Computed values

[DFT (PBEsol)] Zn7S4Se3 (space group R3m), -0.75% biaxial strain in the (0001) plane: strain normal to the (0001) plane = 0.478 %
[rVV10] GeSi2C2Sn (space group P3m1): lattice constant a = 3.120 Å, lattice constant c = 11.40 Å, density = 4.689 g/cm³, mean distance to the nearest neighbour = 2.069 Å
[DFT (PBEsol)] NbWAl2N4 (space group P3m1): energy of formation = -0.85 eV/atom
[PW91] palladium monogermanide (PdGe) (space group P2₁3): calculated band gap = 0.00 eV